Computed values

Calculations on the (100) facet of AlGa2Fe6 (C2/m, monoclinic) (d_slab = 3.9 Å) with DFT-PBEsol (remark: doubtful: the cells may differ in a second way, such as a distortion that only some of them made, so their differences needn't come from the stated change) yield a density of states within about 0.2 eV of the Fermi level of 0.948 states/eV per atom and a spin polarisation near the Fermi level of -35.41 %.